According to DFT (PBEsol), interstitial Pd in zinc-blende ZnS (F-43m) (in the lowest form on its migration path) (remark: not checked against measurements) has a principal value of the isotropic elastic dipole tensor, P, for q = 0 (positive = expansive) of 4.9 eV.
According to transition-state theory on PBEsol with r2SCAN+rVV10's prefactor, an isolated Co adatom on Cu(111) covered with 0.25 ML of O (remark: not checked against measurements; the adatom is metastable, as it's lower once it enters or rearranges the surface; the added element's arrangement is assumed) has a hopping rate per path in the easiest direction at 25 °C of 0.00040 s⁻¹, a hopping rate per path in the easiest direction at 100 °C of 0.68 s⁻¹, a hopping rate per path in the easiest direction at 250 °C of 3300 s⁻¹ and a hopping rate per path in the easiest direction at 400 °C of 370000 s⁻¹.
At the r2SCAN+rVV10//rev-vdW-DF2 level, Mo(NH$_{3}$)P(PF$_{3}$)$_{3}$* on the Mo/N-terminated β-Mo$_{2}$N(001) surface (remark: the same calculation in rev-vdW-DF2 missed its lab check; some starts fell apart, so it may be short-lived) shows an energy of formation from Mo(s), HF(g), PH$_{3}$(g), NH$_{3}$(g) and H$_{2}$(g) of -11.23 eV.
At the binary-encounter-Bethe (BEB) theory on G0W0 levels//ωB97X-D3(BJ) level, gaseous ZrEtCl (name: chloro(ethyl)zirconium) (remark: not checked against measurements; a ground state's spin is unsure) shows a total electron-impact ionization cross section at 50 eV of 15.8 Å², a total electron-impact ionization cross section at 70 eV of 16.1 Å², a total electron-impact ionization cross section at 100 eV of 15.2 Å², a total electron-impact ionization cross section at 200 eV of 11.6 Å², a total electron-impact ionization cross section at 500 eV of 6.61 Å² and a total electron-impact ionization cross section at 1000 eV of 3.96 Å².
According to PBEsol on HSE06 geometries, a boron–oxygen defect pair (B$_{C}$–O$_{C}$) in cubic diamond (C) (charge -2, spin 1/2, about C1 symmetry, nucleus: C with 4 C at 1.53 to 1.55 Å, 2.33 Å from the atom with the most spin, the higher in isotropic coupling's size of 2 such) has an A$_{iso}$(¹³C) of 38.2 MHz, an anisotropic ¹³C HFC A$_{aniso}$ (A∥ = A$_{iso}$ + 2A_aniso) of 2.84 MHz and a site spin magnetisation (Voronoi-cell integration) of 0.029 electrons.
According to r2SCAN meta-GGA, an O atom (bonded to 1 Ga and 3 Zn; 3.27 Å from the defect) at interstitial H (charge -1; as a hydroxyl; nearest metals Zn at 2.4 Å, Zn at 2.4 Å, Ga at 2.5 Å, Zn at 2.9 Å and Zn at 3.1 Å) in amorphous Ga-Zn oxide (Ga:Zn = 1:2) (remark: such values missed their lab check; a learned potential made the glass; metals trap two of the electrons, and in HSE06 such forms are almost never as stable as charge +1; includes a lasting rearrangement of the glass) has an electric quadrupole coupling constant C_Q of the O-17 nucleus of -2.91 MHz and a quadrupole asymmetry parameter η of 0.37.
At the r2SCAN-D4//ωB97X-D3(BJ) level, the gas-phase dissociative electron attachment e⁻ + SbH2(NEt2) → SbH(NEt2) + H⁻ (remark: not checked against measurements) shows an E$_{th}$ (thermochemical, 0 K) of 1.83 eV.
According to DFT (PBEsol), Si,Ce-codoped polar orthorhombic ZrO$_{2}$ (Pca2₁) with 3.12% Si and 3.12% Ce on the cation sites (unstressed, one Zr$_{30}$SiCeO$_{64}$ special quasi-random structure, single-domain, long axis labelled 1, positive 3 along the polarization relative to the fluorite parent phase) (remark: not checked against measurements) has a stiffness coefficient C11 of 324 GPa, a stiffness coefficient C22 of 364 GPa, a stiffness coefficient C33 of 361 GPa, a stiffness coefficient C23 of 128 GPa, a stiffness coefficient C13 of 106 GPa and a stiffness coefficient C12 of 130 GPa.
At the r2SCAN+rVV10 on rev-vdW-DF2 geometries level, an ordered monolayer of the carboxylic acid C3H6O2 (R-COOH → RCOO* + ½ H2, R = ethyl) on bare Ir(111) (5.24 molecules per nm², 1 per cell) (remark: this kind of calculation missed its lab check; such changes were mostly too negative) shows a WF shift vs. uncoated substrate of -2.27 eV.
At the HSE06 hybrid DFT level, a silicon–oxygen defect pair (Si$_{Hf}$–O$_{i}$) in ferroelectric orthorhombic HfO$_{2}$ (charge +1, spin 1/2, about C1 symmetry, nucleus: O with 1 Si at 1.89 Å and 2 Hf at 2.09 to 2.17 Å, 2.39 Å from the atom with the most spin) (remark: the electron may be partly the host's own) shows a ¹⁷O principal hyperfine coupling constant (smallest in magnitude) of 2.87 MHz, a ¹⁷O HFC principal value A$_{ii}$ (second largest in magnitude) of 3.02 MHz, a principal component of A(¹⁷O) with the largest absolute value of -20.6 MHz and a core correction A$_{1c}$ to the ¹⁷O Fermi-contact hyperfine coupling of 6.24 MHz.
At the r2SCAN on PBEsol geometries level, random substitution of silicon by sulfur in orthorhombic TiSi$_{2}$ (Fddd, orthorhombic) (6.2 defects per 100 lattice sites, i.e. 9% of the Si sublattice) shows a N(E$_{F}$) of 0.25 states/(eV atom).
At the TASK level, S on O's site near the interface of amorphous HfO2 on monolayer WS2 (6.0 Å into the amorphous HfO2 from interface 1, at a site bonded to 3 Hf) (remark: one site in one model; one charge is only metastable; the same calculation in HSE06 missed its lab check) shows an E(+1/0) − E$_{v}$, 1L-WS$_{2}$ of -0.31 eV.
According to rev-vdW-DF2, CH$_{3}$OH* → CH$_{2}$OH* + H* on Mo(321) precovered with 7.2 Cl/nm² (cell cross-section 1.11 nm^2) has a C-H separation at the saddle point for the dissociating bond of 1.53 angstrom, a magnitude of the imaginary frequency at the transition state in the rigid-slab approximation of 935 1/cm, a q$_{Bader}$(ads) at the TS of -0.23 e and a ZPE difference between transition state and initial state of -0.15 eV.
According to r2SCAN on HSE06 geometries, gallium-site cadmium (Cd$_{Ga}$) in beta-Ga$_{2}$O$_{3}$ (C2/m, monoclinic) (charge 0, spin 1/2, on the Ga site with 6 O at a mean 2.00 Å, about C1 symmetry, nucleus: Ga with 6 O at 1.94 to 2.03 Å, 2.02 Å from the atom with the most spin) has a ⁶⁹Ga quadrupole coupling constant of 8.76 MHz and a site spin magnetisation (Voronoi-cell integration) of -0.004 electrons.
At the r2SCAN meta-GGA level, interstitial H at the As core of the 90° Shockley partial in AlAs (F-43m) (Burgers vector 1/6⟨112⟩, line along ⟨110⟩, glide plane (111), core structure: glide set, with the double-period reconstruction, one defect per 16.1 Å of line) shows a distance between hydrogen and its closest atom in the bulk, charge -1 of 1.85 angstrom and a Löwdin atomic charge on H in the bulk (q = -1) of -0.24 e.
At the rev-vdW-DF2 level, the band of the Hf-N stretch of NH2 bonded to Hf (the lower in wavenumber of 2 such; one mode per cell) at the reacting site before the step N-HfCl(NH2)2* + NH3 → N-Hf(NH2)3* + HCl (earlier: HfCl4 binds at N-H and loses Cl as HCl, then NH3 replaces the grafted group's Cl with NH2, releasing HCl (twice)) on β-Si$_{3}$N$_{4}$(0001) surface terminated with 6.0 NH$_{2}$ and 6.0 NH per nm² (supercell cross-section 1.5 nm²) (remark: not checked against measurements; less sure, as it couples to atoms that were held) shows an IR intensity per cell with the field normal to the surface of 14 km/mol.
According to RPBE//rev-vdW-DF2, Ru(acac) adsorbed on Al-terminated RuAl(100) precovered with 7.4 Al per nm² (1.61 nm² cell, acac: acetylacetonate) (remark: the same calculation in rev-vdW-DF2 missed its lab check on clean surfaces; the surface itself rearranges) has a formation energy relative to Ru(s), CH$_{4}$(g), H$_{2}$O(g) and H$_{2}$(g) of 5.16 eV.
According to ωB97X-D3(BJ), the vapor-phase conversion of NbH$_{3}$F$_{2}$ and BH$_{3}$ into NbH$_{4}$F and BH$_{2}$F by exchange of ligands has a Nb-H distance (new bond, first product) of 1.70 angstrom, a Mayer bond index for the Nb-H bond formed in the first product of 0.95, a partial atomic charge (Hirshfeld) on Nb in product 1 of 0.75 e, a r_B–F (new bond in product 2) of 1.32 angstrom, a Mayer's bond order for the new boron-fluorine bond in the second-listed product of 1.21 and a Hirshfeld (stockholder) charge on the second product's B atom of 0.26 e.
At the harmonic transition-state theory on rev-vdW-DF2 level, SiH$_{4}$(ad) → SiH$_{3}$(ad) + H(ad) on Ni/Si-terminated NiSi(111) precovered with 6.9 × 10¹⁴ Cl atoms/cm² (cell cross-section 1.16 nm^2) (remark: this method missed its lab check on clean surfaces' barriers) shows a log10(k$_{f}$/s⁻¹) at 200 °C of 9.0, a log10(k$_{f}$/s⁻¹) at 300 °C of 9.6 and a log10(k$_{f}$/s⁻¹) at 400 °C of 10.1.
At the transition-state theory on HSE06-D3(BJ)//r2SCAN+rVV10 with a ωB97M-V cluster correction level, the etch step (*Si)2(*SiH)Si(NH2) + HF(g) + HF(g) → (*Si)2SiF(NH2) + *SiH2 + HF(g) (HF breaking the Si-Si dimer bond, with a second HF as the proton's relay) on (100) face of silicon in the 2×1 reconstruction, with each dimer passivated by one NH$_{2}$ and one H and NH$_{2}$ confined to one side of the row (supercell cross-section 1.18 nm²) (remark: r2SCAN+rVV10 missed its lab check on barriers; a higher saddle may lie on the way; the relay never takes the proton) shows a log10 of the elementary-step rate constant in s⁻¹ from the adsorbed state at T = 25 °C of -19.0, a log10 of the elementary-step rate constant in s⁻¹ from the adsorbed state at T = 250 °C of -4.6 and a log10 of the elementary-step rate constant in s⁻¹ from the adsorbed state at T = 600 °C of 3.2.
According to binary-encounter-Bethe (BEB) theory on G0W0 levels//ωB97X-D3(BJ), gaseous HfF4(NMe3) (name: tetrafluoro(trimethylamine)hafnium) (remark: not checked against measurements) has a total electron-impact ionization cross section at 12 eV of 0.0593 Å², a total electron-impact ionization cross section at 15 eV of 0.575 Å², a total electron-impact ionization cross section at 20 eV of 4.04 Å², a total electron-impact ionization cross section at 30 eV of 10.0 Å², a total electron-impact ionization cross section at 50 eV of 16.0 Å² and a total electron-impact ionization cross section at 70 eV of 18.1 Å².
According to HSE06 + one-dimensional multiphonon theory, B on Ga's site next to Be on Ga's site in wurtzite GaN (P63mc) (net spin 1 μB at charge 0 and 0 μB at charge -1) (remark: the pair isn't bound at some charges; the carrier changes its orbital on the way; other routes probably dominate; such values missed their lab check badly, and real capture can be far faster) has an electron-capture cross section of the 0 charge state at 300 K, direct multiphonon process of 8.7e-24 cm², an electron-capture cross section of the 0 charge state at 150 K, direct multiphonon process of 2.5e-24 cm², an electron-capture cross section of the 0 charge state at 450 K, direct multiphonon process of 4.1e-23 cm², a nonradiative electron capture coefficient at 300 K, direct multiphonon emission, for a center initially in charge state 0 of 2.3e-16 cm³/s and an activation energy of the electron capture cross-section near 300 K, charge state 0 of 0.08 eV.
According to r2SCAN + transition-state theory with a kT/h prefactor, a regular Ge-Ge bond near the interface of GeO2 on Ge(001) (model 2) (0.0 Å into the Ge from interface 1, total charge +1, reaction: Ge-H-Ge → Ge-Ge + H on a nearby anion) (remark: one path at one site in one model; not checked against measurements) has a lg(k$_{f}$/s⁻¹), ZPE-corrected, at 125 °C of -2.7 and a lg(k$_{f}$/s⁻¹), ZPE-corrected, at 400 °C of 3.9.
At the level of a mean-field microkinetic model on optB88-vdW//rev-vdW-DF2 (worse than guessing on published processes), thermal ALD of Rh on Rh(111) from RhH(PF3)4, then NH3 (doses: 10 Pa for 2 s then 100 Pa for 10 s, with 5 s purges) (remark: this model missed its lab check; no growth of Rh, with solid Rh2P favoured; that may be false, as this functional puts deposition too far uphill; the precursor alone deposits more if its residues can form a compound) shows a net growth per cycle (GPC) of Rh at 400 °C of 0.10 atoms/nm².
At the LAK on r2SCAN geometries level, 4H-SiC (space group P6₃mc) in which Cd replaces 6.25% of the Si atoms (3.0×10²¹ cm⁻³) (neutral impurity under periodic boundary conditions, hexagonal-layer site surrounded by 4 C, site-symmetry group 3m, cell held at the undoped r2SCAN lattice, without spin-orbit coupling) (remark: not checked against measurements; another form is close in energy, and other methods may prefer it; the valence band edge is ill-defined) shows a calculated second-lowest minority-spin impurity band in the forbidden gap, mean energy relative to the valence band edge of 0.93 eV, a calculated E$_{min}$ − E$_{VBM}$ of the second-lowest minority-spin in-gap impurity band of 0.39 eV, a calculated top edge of the second-lowest spin-minority impurity band in the band gap relative to the valence band maximum of 1.27 eV, a filling of the second-lowest minority-spin impurity band in the gap of 5 %, a cadmium fraction of the 2nd-lowest minority-spin impurity band in the gap of 22 % and a projected weight on the cadmium dopant's neighbours of the second-lowest minority-spin impurity band in the band gap of 58 %.
At the r2SCAN meta-GGA level, a cobalt interstitial (Co$_{i}$) in hexagonal Pd$_{2}$Si (P$\bar{6}$2m, hexagonal) (remark: not checked against measurements) shows a Co defect formation energy (reference: elemental bulk Co) of 0.80 eV.
According to HSE06 hybrid DFT, a beryllium–carbon defect pair (Be$_{B}$–C$_{N}$) in cubic BN (F$\bar{4}$3m, cubic) (charge -1, spin 1/2, about C3v symmetry, nucleus: N with 3 B at 1.53 Å and 1 Be at 1.63 Å, 2.76 Å from the atom with the most spin, mean of 3 alike) has a nitrogen-14 hyperfine interaction tensor eigenvalue closest to zero of 2.27 MHz, a ¹⁴N HFC principal value A$_{ii}$ (second largest in magnitude) of 2.27 MHz, a ¹⁴N HFC tensor principal value of greatest magnitude of 6.89 MHz and a part of the ¹⁴N hyperfine constant a$_{iso}$ due to core-electron spin polarization of -1.20 MHz.
According to transition-state theory with Eckart tunneling on PBE0-D3(BJ)//ωB97X-D3(BJ) (ωB97X-V for some structures), the homogeneous gas reaction MoOCl$_{3}$ + Si$_{2}$H$_{6}$ → Mo(SiH$_{3}$O)(SiH$_{3}$)Cl$_{3}$ (addition route) (remark: not checked against measurements; may be far slower at low pressure) has a log10 k$_{HPL}$ at 100 °C (k in cm³/molecule/s) of -25.4, a log10 k$_{HPL}$ at 200 °C (k in cm³/molecule/s) of -23.3, a log10 k$_{HPL}$ at 300 °C (k in cm³/molecule/s) of -21.8 and a log10 k$_{HPL}$ at 400 °C (k in cm³/molecule/s) of -20.8.
According to LAK on r2SCAN geometries, an O atom (bonded to 2 In, 1 Ga and 1 Zn; 3.68 Å from the defect) at interstitial H (charge +1; as a hydroxyl; nearest metals Zn at 2.4 Å, In at 2.5 Å, Zn at 2.5 Å, Ga at 2.6 Å and Zn at 2.7 Å) in amorphous mixed oxide of indium, gallium and zinc in the atomic proportions 3:2:1 (remark: such values missed their lab check; a learned potential made the glass; the sign means little, as η is near 1) has an electric quadrupole coupling constant C_Q of the O-17 nucleus of -1.93 MHz.
At the PBEsol at r2SCAN's lattice level, a nitrogen–tin defect pair (N$_{As}$–Sn$_{Ga}$) in GaAs (q = 0, C3v) shows a N–Ga separation averaged over 3 neighbours of the defect's nitrogen atom (64-site supercell, single-k-point sampling) of 2.045 angstrom.
At the harmonic transition-state theory on RPBE//rev-vdW-DF2 level, the reaction Co(CO)3(NO)* → Co(CO)2(NO)* + CO* on Si-terminated CoSi2(111) precovered with 8.1 H per nm² (1.12 nm² cell) (remark: the layer rearranges into a lower form than its reference; counts from the reactant's rearranged layer; the top may be too high, as its layer is in a higher form than the reactant's; may be too fast, as any rise to the separated fragments isn't counted; the reactant is unbound in this method, so this means little) shows a log10(k$_{f}$/s⁻¹) at 200 °C of -0.6, a log10(k$_{f}$/s⁻¹) at 300 °C of 1.5 and a log10(k$_{f}$/s⁻¹) at 400 °C of 3.1.
At the ωB97M-V/SMD//B3LYP-D4 level, the attack of aqueous F⁻, accompanied by NH$_{4}$⁺, that breaks the Si–Si bond of the Si cluster model SiH(OH)$_{2}$-SiH$_{3}$ (3 more waters included explicitly, 1 mol dm⁻³ etchant with its components already associated, proceeds associatively) (remark: this method missed its lab check) shows a ΔE$_{elec}$ of the product complex vs. separated reactants of -147.5 kJ/mol.